First-principles data

We ran r2SCAN, against HSE06's band edges on V_S in CuInSiS4 (I-4, No. 82) and found that its EC − ED is 2.14 eV, its acceptor level above the VBM is 2.44 eV and its trap depth of the deepest defect level, relative to the nearest band edge is 0.58 eV.
When Be_i in beta-FeP4 is calculated with r2SCAN, against HSE06's band edges, the EC − ED is 0.58 eV and the trap depth of the deepest defect level, relative to the nearest band edge is 0.58 eV.
When interstitial C in Bi2GeS4 (R-3m) is calculated with r2SCAN+rVV10, against HSE06's band edges, the EC − ED is 0.23 eV, the acceptor level above the VBM is 1.00 eV and the trap depth of the deepest defect level, relative to the nearest band edge is 0.23 eV.
When Li_i in beta-GaS is calculated with a hydrogen-like model (on r2SCAN+rVV10's band mass) (remark: a hydrogen-like estimate), the EC − ED is 0.11 eV and the trap depth of the deepest defect level, relative to the nearest band edge is 0.11 eV.
We ran r2SCAN, against HSE06's band edges on Mg_i in Lu2O2(O2) (C2/m, No. 12) and found that its EC − ED is 4.28 eV, its acceptor level above the VBM is 1.91 eV and its trap depth of the deepest defect level, relative to the nearest band edge is 2.43 eV.
We ran r2SCAN, against HSE06's band edges on interstitial Fe in BeZnSi2P4 (I-4) and found that its EC − ED is 0.92 eV and its trap depth of the deepest defect level, relative to the nearest band edge is 0.92 eV.
We ran r2SCAN, against HSE06's band edges on Mg_Er in Ba2ErBiO6 (C2/m, No. 12) (remark: 4f levels left out) and found that its EC − ED is 2.73 eV, its acceptor level above the VBM is 0.93 eV and its trap depth of the deepest defect level, relative to the nearest band edge is 0.93 eV.
We ran r2SCAN, against HSE06's band edges on interstitial Li in wolframite-type MgMoO4 (P2/c) and found that its EC − ED is 0.73 eV and its trap depth of the deepest defect level, relative to the nearest band edge is 0.73 eV.